First-principles data

With r²SCAN+rVV10, we obtain for a cubic Cu$_2$O(110)/orthorhombic Zn$_2$SnO$_4$(010) [spinel (110)] stack a work of separation of 1.50 J/m², a shortest distance across of 1.97 Å and an interface dipole of -0.57 eV.